Computed values

formula & case & functional & remark & result \\
\hline
hydrogenated amorphous silicon carbide (SiC:H) with 42% H (modelled as Si40C44H60) & reaction Si-Si + NH3 → Si-NH2 + H-Si of one molecule with one Si-Si bond, at one 2.39 Å bond picked for a low transition state, with the attacked Si bonded to 2 C and 2 Si, and the leaving Si to 1 H, 2 C and 1 Si at angles of 98°, 116° and 116° to the bond, at the transition state & r2SCAN+rVV10 & the glass is a bond-switching model & partial-Hessian imaginary frequency (remaining host atoms fixed) 134 cm^-1; interatomic distance between the attacked and leaving silicon atoms 3.23 Å; d(Si–N) between the attacked atom and the N from the molecule 1.88 Å; d(N_molecule–H_transferred) 1.06 Å; leaving Si–transferred H separation 2.21 Å \\
non-crystalline SiO$_{2}$ & reaction Si-O + HCl → Si-Cl + H-O of one molecule with one Si-O bond, one 1.62 Å bond taken as typical, in a 140° Si–O–Si linkage with 4 O on the attacked Si and 2 Si on the leaving-group O, on reaching the transition state & r2SCAN+rVV10 & a learned potential made the glass; the attacked bond doesn't fully break & partial-Hessian imaginary frequency (remaining host atoms fixed) 150 cm^-1; separation between the Si under attack and the departing O 1.92 Å; d(Si–Cl) between the attacked atom and the Cl from the molecule 2.30 Å; d(Cl_molecule–H_transferred) 2.35 Å; leaving O–transferred H separation 0.98 Å \\
borophosphosilicate glass (Si$_{28}$B$_{6}$P$_{4}$O$_{75}$, B:P:Si = 3:2:14) & reaction P-O + HF → P-F + H-O of one molecule with one P-O bond, at one 1.56 Å bond picked for a low transition state, with the attacked P bonded to 4 O, and the leaving O to 1 P and 1 Si at an angle of 147° to the bond, at the transition state & r2SCAN+rVV10 & the glass is a bond-switching model; other bonds change too; the highest of 3 saddles; the H passes by way of another atom; a higher saddle may lie on the way & partial-Hessian imaginary frequency (remaining host atoms fixed) 185 cm^-1; separation between the P under attack and the departing O 2.24 Å; d(P–F) between the attacked atom and the F from the molecule 1.55 Å; d(F_molecule–H_transferred) 3.22 Å; leaving O–transferred H separation 1.43 Å \\
amorphous hydrogenated silicon carbonitride (a-SiCN:H) containing 39 at.% hydrogen (Si$_{36}$N$_{22}$C$_{28}$H$_{54}$ model) & reaction Si-N + H2S → Si-SH + H-N of one molecule with one Si-N bond, at one 1.81 Å bond picked as typical, with the attacked Si bonded to 1 H, 1 N and 2 C, and the leaving N to 3 Si at angles of 109° and 123° to the bond, at the transition state & r2SCAN+rVV10 & the glass is a bond-switching model & partial-Hessian imaginary frequency (remaining host atoms fixed) 975 cm^-1; separation between the Si under attack and the departing N 1.88 Å; d(Si–S) between the attacked atom and the S from the molecule 3.12 Å; d(S_molecule–H_transferred) 1.73 Å; leaving N–transferred H separation 1.29 Å \\
fluorosilicate glass (SiOF) with 7 atomic percent fluorine (model composition Si$_{36}$F$_{8}$O$_{68}$) & reaction Si-O + NH3 → Si-NH2 + H-O of one molecule with one Si-O bond, one 1.62 Å bond taken as typical, in a 142° Si–O–Si linkage with 4 O on the attacked Si and 2 Si on the leaving-group O, on reaching the transition state & r2SCAN+rVV10 & the glass is a bond-switching model & partial-Hessian imaginary frequency (remaining host atoms fixed) 116 cm^-1; separation between the Si under attack and the departing O 2.46 Å; d(Si–N) between the attacked atom and the N from the molecule 1.81 Å; d(N_molecule–H_transferred) 1.11 Å; leaving O–transferred H separation 1.41 Å \\
porous methylated silica glass (SiCOH) containing two CH3 groups per three Si (modeled by Si$_{27}$C$_{18}$O$_{45}$H$_{54}$) & reaction Si-CH3 + H2O → Si-OH + CH4 of one molecule with one Si-CH3 bond, at the transition state for a single 1.84 Å bond selected for its low TS energy, attacked Si coordinated by 3 O and 1 C, leaving C by 3 H and 1 Si at 110°, 111° and 111° to that bond & r2SCAN+rVV10 & the glass is a bond-switching model & partial-Hessian imaginary frequency (remaining host atoms fixed) 1160 cm^-1; separation between the Si under attack and the departing C 2.18 Å; d(Si–O) between the attacked atom and the O from the molecule 1.77 Å; d(O_molecule–H_transferred) 1.12 Å; leaving C–transferred H separation 1.50 Å \\
hybrid organosilica glass (SiCOH) with CH$_{2}$ substituted for one in four bridging oxygens (simulation cell Si$_{32}$C$_{16}$O$_{48}$H$_{32}$) & reaction Si-C + H2O → Si-OH + H-C of one molecule with one Si-C bond, TS at a single typical site (before reaction: bond length 1.86 Å, Si under attack with 3 O and 1 C neighbors, departing C with 2 H and 2 Si at 106°, 109° and 117° to the bond) & r2SCAN+rVV10 & the glass is a bond-switching model & partial-Hessian imaginary frequency (remaining host atoms fixed) 1060 cm^-1; separation between the Si under attack and the departing C 2.23 Å; d(Si–O) between the attacked atom and the O from the molecule 1.83 Å; d(O_molecule–H_transferred) 1.25 Å; leaving C–transferred H separation 1.33 Å \\
silicon-rich hydrogenated amorphous silicon nitride (SiN:H) with 13% H (modelled as Si52N56H16) & reaction Si-Si + H2O → Si-OH + H-Si of one molecule with one Si-Si bond, at one 2.26 Å bond picked for a low transition state, with the attacked Si bonded to 3 N and 1 Si, and the leaving Si to 3 N and 1 Si at angles of 96°, 109° and 122° to the bond, at the transition state & r2SCAN+rVV10 & the glass is a bond-switching model; the highest of 2 saddles & partial-Hessian imaginary frequency (remaining host atoms fixed) 1322 cm^-1; interatomic distance between the attacked and leaving silicon atoms 2.79 Å; d(Si–O) between the attacked atom and the O from the molecule 1.66 Å; d(O_molecule–H_transferred) 3.19 Å; leaving Si–transferred H separation 1.94 Å \\
a-SiN:H ([H] = 20 at.%, cell composition Si$_{44}$N$_{62}$H$_{26}$) & reaction Si-N + H2 → Si-H + H-N of one molecule with one Si-N bond, at the transition state for one representative 1.71 Å Si–N bond, attacked Si coordinated by 4 N, leaving N by 3 Si at 111° and 131° to that bond & r2SCAN+rVV10 & the glass is a bond-switching model; other bonds change too; the highest of 2 saddles; the attacked bond doesn't fully break & partial-Hessian imaginary frequency (remaining host atoms fixed) 451 cm^-1; separation between the Si under attack and the departing N 1.81 Å; Si(attacked)–H(attacking, from the molecule) distance 2.43 Å; H···H distance (attacking atom of the molecule to transferred atom) 1.18 Å; leaving N–transferred H separation 1.16 Å \\
hydrogenated amorphous silicon (a-Si:H) containing 10% hydrogen (H$_{12}$Si$_{108}$ supercell) & reaction Si-Si + H2O → Si-OH + H-Si of one molecule with one Si-Si bond, at one 2.43 Å bond picked for a low transition state and for a low product, with the attacked Si bonded to 4 Si, and the leaving Si to 4 Si at angles of 62°, 91° and 119° to the bond, at the transition state & r2SCAN+rVV10 & a learned potential made the glass; the highest of 2 saddles & partial-Hessian imaginary frequency (remaining host atoms fixed) 128 cm^-1; interatomic distance between the attacked and leaving silicon atoms 2.83 Å; d(Si–O) between the attacked atom and the O from the molecule 1.86 Å; d(O_molecule–H_transferred) 1.01 Å; leaving Si–transferred H separation 2.91 Å \\
Si$_{42}$C$_{10}$O$_{64}$ model of amorphous silicon oxycarbide containing 9 at.% carbon and no hydrogen & reaction Si-O + HF → Si-F + H-O of one molecule with one Si-O bond, at one 1.68 Å bond picked for a low product, with the attacked Si bonded to 3 O and 1 C, and the leaving O to 2 Si at an angle of 125° to the bond, at the transition state & r2SCAN+rVV10 & the glass is a bond-switching model & partial-Hessian imaginary frequency (remaining host atoms fixed) 256 cm^-1; separation between the Si under attack and the departing O 1.85 Å; d(Si–F) between the attacked atom and the F from the molecule 2.05 Å; d(F_molecule–H_transferred) 1.05 Å; leaving O–transferred H separation 1.36 Å \\
SiOCN (amorphous, 11 at% H, model formula Si$_{40}$O$_{40}$N$_{18}$C$_{10}$H$_{14}$) & reaction Si-O + H2O → Si-OH + H-O of one molecule with one Si-O bond, in the TS for cleavage of one 1.65 Å bond selected for a low saddle-point energy, between the attacked Si (bonded to 2 O, 2 N) and the leaving O (bonded to 2 Si, bond angle 134°) & r2SCAN+rVV10 & the glass is a bond-switching model & partial-Hessian imaginary frequency (remaining host atoms fixed) 713 cm^-1; separation between the Si under attack and the departing O 1.98 Å; d(Si–O) between the attacked atom and the O from the molecule 1.83 Å; d(O_molecule–H_transferred) 1.17 Å; leaving O–transferred H separation 1.26 Å \\
non-crystalline InGaZnO$_{4}$ & reaction Zn-O + H2O → Zn-OH + H-O of one molecule with one Zn-O bond, at one 1.89 Å bond picked as typical, with the attacked Zn bonded to 4 O, and the leaving O to 2 Ga and 1 Zn at angles of 114° and 128° to the bond, at the transition state & r2SCAN+rVV10 & a learned potential made the glass; other bonds change too; the attacked bond doesn't fully break & partial-Hessian imaginary frequency (remaining host atoms fixed) 294 cm^-1; separation between the Zn under attack and the departing O 2.95 Å; d(Zn–O) between the attacked atom and the O from the molecule 1.97 Å; d(O_molecule–H_transferred) 1.66 Å; leaving O–transferred H separation 0.98 Å \\